First-principles data

K₂NaP [F4̄3m, cubic] / MACE-MPA-0 (machine-learned potential) (remark: without LO-TO splitting) / top optical phonon 181 cm-1
Sc₂Ni₂Si [Immm, orthorhombic] / PBEsol (remark: without LO-TO splitting) / top optical phonon 391 cm-1
FrLaO2 [P63/mmc] / PBEsol (remark: without LO-TO splitting) / top optical phonon 416 cm-1
ordered AlTe₀.₇₅Se₀.₂₅At [P1, triclinic], at 1 GPa / r²SCAN+D3(BJ) (remark: without LO-TO splitting) / top optical phonon 396 cm-1
Cu2Sb-type MnAlGe [P4/nmm, tetragonal], at 5 GPa / r2SCAN (remark: without LO-TO splitting) / top optical phonon 365 cm-1
Mg3Zn2S5 [R3m], on the lattice of Cd3Zn2S5 / PBEsol (remark: without LO-TO splitting) / top optical phonon 379 cm-1
YRh3B2 [P6/mmm] / PET-MAD-S 1.6 (machine-learned potential) (remark: without LO-TO splitting) / top optical phonon 583 cm-1
Tl2ZrBr5I [I4mm], on the lattice of Cs2ZrBr5I / HSE06 (remark: without LO-TO splitting) / top optical phonon 220 cm-1
Rb₂CaCl₂I₂ [I4/mmm, tetragonal], at 1.5 GPa / PBEsol (remark: without LO-TO splitting) / top optical phonon 321 cm-1
MnFe2Ni [I4/mmm] / PBEsol (remark: doubtful; without LO-TO splitting) / top optical phonon 279 cm-1
Li₃Tl [Fm3̄m, cubic] / r2SCAN (remark: without LO-TO splitting) / top optical phonon 347 cm-1
Rb₂NaZrOF₅ [I4mm, tetragonal] / r2SCAN (remark: without LO-TO splitting) / top optical phonon 784 cm-1
LuGaO₃ [R3̄c, rhombohedral] / r2SCAN (remark: without LO-TO splitting) / top optical phonon 731 cm-1
ZnPbP₂ [I4̄2d, tetragonal] / WC (remark: without LO-TO splitting) / top optical phonon 348 cm-1
SnGe5S2Te4 [Cm], +1% uniaxial strain along [100] / r2SCAN (remark: without LO-TO splitting) / top optical phonon 227 cm-1
Cd4SSe3 [Pm], -0.8% biaxial strain in the (001) plane / HSE06 (remark: without LO-TO splitting) / top optical phonon 263 cm-1